Simulation summary

With DFT (PBEsol), we obtain for the (11-20) surface of GaAlN2 (space group R3m) (6.3 Å film) an average nearest-neighbor distance of 1.843 Å, a z_max − z_min of the slab's atomic positions of 4.832 Å and a shortest interatomic distance of 1.794 Å.
With DFT (PBE), we obtain for the rock-salt lanthanum monoarsenide (001) surface (15.5 Å film) an average nearest-neighbor distance of 3.053 Å, a z_max − z_min of the slab's atomic positions of 12.35 Å and a shortest interatomic distance of 3.006 Å.
With DFT (PBEsol), we obtain for the (11-20) surface of NbSiC2 (space group P63mc) (4.8 Å film) an average nearest-neighbor distance of 1.878 Å, a z_max − z_min of the slab's atomic positions of 3.279 Å and a shortest interatomic distance of 1.794 Å.
With DFT (PBEsol), we obtain for the ordered Hf0.5Zr0.5Al3 (100) surface (space group I4mm) (4.0 Å film) an average nearest-neighbor distance of 2.729 Å, a z_max − z_min of the slab's atomic positions of 2.866 Å and a shortest interatomic distance of 2.615 Å.
Calculations on the VSn2 (010) surface (space group Fddd) (4.7 Å film) with DFT (PBE) yield an average nearest-neighbor distance of 2.588 Å, a z_max − z_min of the slab's atomic positions of 3.188 Å and a shortest interatomic distance of 2.216 Å.
With DFT (PBE), we obtain for the M'-type yttrium orthotantalate (010) surface (5.5 Å film) an average nearest-neighbor distance of 1.947 Å, a z_max − z_min of the slab's atomic positions of 4.567 Å and a shortest interatomic distance of 1.837 Å.
Calculations on the (11-20) surface of L11 CoPt (space group R-3m) (8.1 Å film) with DFT (PBE) yield an average nearest-neighbor distance of 2.542 Å, a z_max − z_min of the slab's atomic positions of 6.735 Å and a shortest interatomic distance of 2.450 Å.
Calculations on the MnPtTe2 (10-10) surface (space group P-3m1) (7.4 Å film) with DFT (PBE) yield an average nearest-neighbor distance of 2.694 Å, a z_max − z_min of the slab's atomic positions of 6.907 Å and a shortest interatomic distance of 2.670 Å.
With DFT (PBEsol), we obtain for the TiCoSi (10-10) surface (space group P-62m) (5.2 Å film) an average nearest-neighbor distance of 2.388 Å, a z_max − z_min of the slab's atomic positions of 4.234 Å and a shortest interatomic distance of 2.305 Å.
Calculations on the (110) surface of W (space group Im-3m) (8.9 Å film) with DFT (PBEsol) yield an average nearest-neighbor distance of 2.673 Å, a z_max − z_min of the slab's atomic positions of 6.553 Å and a shortest interatomic distance of 2.673 Å.
Calculations on the InGa2Al2As5 (11-20) surface (space group R3m) (4.1 Å film) with DFT (PBEsol) yield an average nearest-neighbor distance of 2.422 Å, a z_max − z_min of the slab's atomic positions of 2.891 Å and a shortest interatomic distance of 2.397 Å.
Calculations on the cotunnite hafnium(IV) oxide (001) surface (9.8 Å film) with r2SCAN meta-GGA yield an average nearest-neighbor distance of 2.041 Å, a z_max − z_min of the slab's atomic positions of 9.693 Å and a shortest interatomic distance of 1.975 Å.
Calculations on the (001) surface plane of lautite (CuAsS) (space group Pnma) (8.0 Å film) with DFT (PBEsol) yield an average nearest-neighbor distance of 2.198 Å, a z_max − z_min of the slab's atomic positions of 6.929 Å and a shortest interatomic distance of 2.115 Å.
Calculations on the Pd2Au3Ag (100) surface (space group C2/m) (9.3 Å film) with r2SCAN meta-GGA yield an average nearest-neighbor distance of 2.819 Å, a z_max − z_min of the slab's atomic positions of 7.133 Å and a shortest interatomic distance of 2.791 Å.
With DFT (PBEsol), we obtain for the rock-salt rubidium chloride (001) surface (6.5 Å film) an average nearest-neighbor distance of 3.222 Å, a z_max − z_min of the slab's atomic positions of 3.238 Å and a shortest interatomic distance of 3.222 Å.
With DFT (PBEsol), we obtain for the (010) surface of Co2AsSb (space group Cm) (11.0 Å film) an average nearest-neighbor distance of 2.337 Å, a z_max − z_min of the slab's atomic positions of 9.509 Å and a shortest interatomic distance of 2.207 Å.
With DFT (PBEsol), we obtain for the (001) surface of FePtSi2 (space group P21) (14.0 Å film) (remark: doubtful) an average nearest-neighbor distance of 2.344 Å, a z_max − z_min of the slab's atomic positions of 12.84 Å and a shortest interatomic distance of 2.280 Å.
Calculations on a 2D sheet of ordered In0.5Ga0.5S (space group P63mc) (1 layer) with r2SCAN+D3(BJ) yield an average nearest-neighbor distance of 2.430 Å, a thickness d from the bottommost to the topmost atom of 4.896 Å and a lattice parameter a of 3.713 Å.
Calculations on a (111)-oriented film of copper (about 10 Å thick, with Ir for the outermost Cu) with DFT (PBE) yield an average nearest-neighbor distance of 2.559 Å, a thickness d from the bottommost to the topmost atom of 8.688 Å and a nearest-neighbour distance from a substitution site to the rest of the slab of 2.676 Å.
Calculations on the zinc-blende aluminium nitride (110) surface (13.9 Å film) with DFT (PBEsol) yield an average nearest-neighbor distance of 1.863 Å, a z_max − z_min of the slab's atomic positions of 12.36 Å and a shortest interatomic distance of 1.787 Å.
Calculations on the L10 PdAu (110) surface (6.0 Å film) with DFT (PBEsol) yield an average nearest-neighbor distance of 2.790 Å, a z_max − z_min of the slab's atomic positions of 4.005 Å and a shortest interatomic distance of 2.779 Å.
With DFT-LDA, we obtain for the MnFe (110) surface (space group Pm-3m) (7.8 Å film) (remark: doubtful) an average nearest-neighbor distance of 2.381 Å, a z_max − z_min of the slab's atomic positions of 6.343 Å and a shortest interatomic distance of 2.368 Å.
With DFT (PBE), we obtain for the rock-salt burnt lime (110) surface (5.1 Å film) an average nearest-neighbor distance of 2.343 Å, a z_max − z_min of the slab's atomic positions of 3.217 Å and a shortest interatomic distance of 2.339 Å.
Calculations on the (110) surface of TaNbC2 (space group P4/mmm) (4.4 Å film) with DFT-LDA yield an average nearest-neighbor distance of 2.119 Å, a z_max − z_min of the slab's atomic positions of 2.243 Å and a shortest interatomic distance of 2.103 Å.